Calculated properties

Formula, Space group, System, Functional, Result
beta-Ga2O3, C2/m, "Al on Ga's site next to Fe on Ga's site, charge 0, spin 5/2, on the Ga site with 6 O at a mean 2.00 Å and the Ga site with 6 O at a mean 2.00 Å, about C1 symmetry, nucleus: Ga with 4 O at 1.83 to 1.86 Å, 3.3 Å from the atom with the most spin", HSE06, nuclear quadrupole coupling constant (NQCC) of gallium-69 14.6 MHz; asymmetry of the EFG tensor 0.55; site spin magnetisation (Voronoi-cell integration) 0.005 electrons; s-orbital spin population in the atom's PAW sphere 0.001 electrons; p-orbital spin population in the atom's PAW sphere 0.003 electrons; atomic d spin population ρd (PAW sphere) 0.002 electrons
wurtzite GaN, P63mc, "In on Ga's site next to Mn on Ga's site, charge +2, spin 1, about C1 symmetry, nucleus: Ga with 4 N at 1.92 to 2.05 Å, 3.21 Å from the atom with the most spin", r²SCAN on HSE06 geometries, nuclear quadrupole coupling constant (NQCC) of gallium-69 30.4 MHz; site spin magnetisation (Voronoi-cell integration) 0.009 electrons